DFT results

At the r2SCAN level, Tl4Sc3US8 [R-3m] shows a computed VBM–CBM gap of 0.00 eV.
At the r2SCAN level, La2MgIn9 [P4/mmm] (remark: metallic, and in good metals electrons carry most of the heat) shows a ratio of bulk to shear moduli (K/G) of 2.17, a speed of longitudinal sound waves of 3.43 km/s, a vt of 1.83 km/s, a mean sound speed of 2.05 km/s, a Debye temperature θD of 205 K and a minimum lattice thermal conductivity of 0.45 W m⁻¹ K⁻¹.
At the r2SCAN level, Hf2NiSi2 [P4/mbm] shows a nearest-neighbour Si–Si distance of 2.35 angstrom, a nearest-neighbour bond length d(Ni–Si) of 2.41 angstrom and a nearest-neighbour bond length d(Hf–Si) of 2.64 angstrom.
According to r2SCAN, NpC [R-3m] has a calculated density of 12.9 g cm⁻³.
At the r2SCAN level, LuTaO4 [P2_1/c] shows a nearest-neighbour bond length d(Ta–O) of 1.90 angstrom and a nearest-neighbour bond length d(Lu–O) of 2.17 angstrom.
At the r2SCAN level, Sr2ZrO4 [Pbam] shows an abs(CQ) for Zr of 55.1 MHz and a frequency of the uppermost Zr NQR line of 14.6 MHz.
According to r2SCAN, Nb4AgAu5 [P4/mmm] has a Fermi-level DOS projected onto Nb 4d orbitals (per eV per Nb atom) of 1.03, a Fermi-level DOS projected onto Ag 4d orbitals (per eV per Ag atom) of 0.044 and a Fermi-level DOS projected onto Au 5d orbitals (per eV per Au atom) of 0.16.
At the r2SCAN level, Gd2RuPt [P4/mmm] shows a product of resistivity and electron mean free path along the least favourable axis of 37.6 ×10⁻¹⁶ Ω m² and a degree of transport spin polarisation of 27 %.
At the r2SCAN level, CeRu4Sb12 [Im-3] shows a number of electrons in occupied 5s states per Sb atom of 1.6, a band center ε_5s − EF of occupied Sb states of -9.13 eV, a number of electrons in occupied 5p states per Sb atom of 3.2 and a band center ε_5p − EF of occupied Sb states of -2.85 eV.
According to r2SCAN, CaIr6Ga12 [R-3m] has an interband contribution to ε2 at 0.5 eV of 50, an interband contribution to ε2 at 0.75 eV of 44, an interband contribution to ε2 at 1 eV of 30, an interband contribution to ε2 at 1.25 eV of 20, an interband contribution to ε2 at 1.5 eV of 14 and an interband contribution to ε2 at 2 eV of 17.
At the r2SCAN level, YbNi2B2C [I4/mmm] shows a λ_dip (reflectance) of 480 nm and a reflectance at the dip of 49 %.
According to r2SCAN, Sr2Pd12Ge7 [P-6] has a number of electrons in occupied 4d states per Pd atom of 9.3, a band center ε_4d − EF of occupied Pd states of -3.38 eV, a number of electrons in occupied 4s states per Ge atom of 1.5, a band center ε_4s − EF of occupied Ge states of -9.00 eV, a number of electrons in occupied 4p states per Ge atom of 2.9 and a band center ε_4p − EF of occupied Ge states of -3.63 eV.
According to r2SCAN shifted to the HSE06 gap, OsGa2 [Fddd] has a RI at 589 nm (along a) of 6.76, an index of refraction along b at a wavelength of 589 nm of 5.53 and a RI at 589 nm (along c) of 6.78.
According to HSE06, Na2TlVBr6 [P1] has a computed VBM–CBM gap of 2.16 eV.
At the r2SCAN+U level, CaTiTa(PO4)3 [R3c] shows a Vzz at the P nucleus of -1.83 ×10²¹ V/m² and a ηQ(P) of 0.64.
According to r2SCAN, Cs2NaCaBr5 [Cmc2_1] has an Eg (r2SCAN, no SOC) of 4.81 eV.